Ni2RuTaO6 (R3, No. 146)
functional: LAK
magnetic moment per atom: 0.10 μB/atom

1T-HfSe2, +1.5% [1-100] uniaxial strain
functional: r2SCAN+D3(BJ)
remark: doubtful
CBM effective mass: 0.48 m0